formula & theory & closest C-C contact distance [angstrom] & C-W distance of closest approach [angstrom] & closest W-W contact distance [angstrom] \\
\hline
the (31-43) twin boundary in WC-type WC & r2SCAN & 1.47 & 2.12 & 2.57 \\